Simulation summary

[HSE06 hybrid DFT] scandium monotelluride (P63/mmc, no. 194): theoretical band gap = 0.0 eV
[r2SCAN meta-GGA] Ir1 Rh2 Ti1 (P4/mmm, no. 123): formation energy = -0.7 eV per atom
[r2SCAN+rVV10] Ba8 P5 (C2/m, no. 12): magnetisation = 0.020 T, spin polarisation at Fermi level = 85 %
[r2SCAN meta-GGA] La2 Pt3 Ru1 Si4 (P-4m2, no. 115): interband ε2 (0.5 eV) = 30, interband ε2 (0.75 eV) = 33, interband ε2 (1 eV) = 34, interband ε2 (1.25 eV) = 26, interband ε2 (1.5 eV) = 20, interband ε2 (2 eV) = 15
[r2SCAN+U] Cu3 Eu1 Fe4 O12 (Im-3, no. 204): electron density of states mass = 7.8 m_e, effective density of conduction states at 300 K = 5.5e+20 per cm³, distance to the next conduction band of its spin = 0.79 eV, hole mass = 2.6 m_e, hole density of states mass = 4.4 m_e, effective density of valence states at 300 K = 2.3e+20 per cm³
[r2SCAN+rVV10] At1 Ba1 H1 O1 (Pnma, no. 62): electrons per atom (filled shells, Ba 5p) = 5.9, band centre from the valence band top (filled shells, Ba 5p) = -11.18 eV, electrons per atom (filled shells, O 2p) = 5.3, band centre from the valence band top (filled shells, O 2p) = -2.47 eV, electrons per atom (filled shells, H 1s) = 0.3, band centre from the valence band top (filled shells, H 1s) = -5.12 eV
[r2SCAN+rVV10] C10H18N2NiO8 (P21/c, no. 14): mean electron effective mass = 11.00 electron masses
[r2SCAN meta-GGA] In1 Lu2 Pd2 (P4/mbm, no. 127): absorption of a small sphere in water (400 to 700 nm) = 21 μm²/μm³, absorption of a small sphere in water (700 to 1350 nm) = 5.2 μm²/μm³
[r2SCAN+rVV10] Br4 Cl2 K2 Zr1 (C2/m, no. 12): hole mass (along b) = 0.77 m_e, hole mass (along c) = 1.3 m_e, hole mass (normal to the bc plane) = 41 m_e
[r2SCAN+rVV10] RbK2SnSb3 (Cm), 119Sn Mössbauer spectrum: isomer shift against CaSnO3 or SnO2 (Sn) = 2.38 mm/s, quadrupole splitting (Sn) = 1.35 mm/s, field gradient Vzz (Sn) = -15.9 ×10²¹ V/m², field gradient's asymmetry (Sn) = 0.40
[r2SCAN meta-GGA] N2 Se1 Zr2 (P-3m1, no. 164): bulk modulus = 159 GPa
[r2SCAN meta-GGA] Cu1 F6 Sr1 (P-1, no. 2): mean electron effective mass = 5.20 electron masses
[r2SCAN meta-GGA] La1 Ni4 Sn2 Y1 (P-6m2, no. 187): resistivity times mean free path along worst axis = 17.1 ×10⁻¹⁶ Ω m²
[r2SCAN meta-GGA] Fe2 Mo2 Y1 (I4/mmm, no. 139): resistivity times mean free path along worst axis = 15.7 ×10⁻¹⁶ Ω m²
[r2SCAN meta-GGA] Ca4 Mg1 Pd5 (P4/mmm, no. 123): formation energy = -0.6 eV per atom
[r2SCAN meta-GGA] I6 Ir1 K2 O18 (R-3, no. 148): mean Bader basin volume (K) = 19.5 Å³, mean Bader basin volume (Ir) = 12.0 Å³, mean Bader basin volume (I) = 16.3 Å³, mean Bader basin volume (O) = 14.8 Å³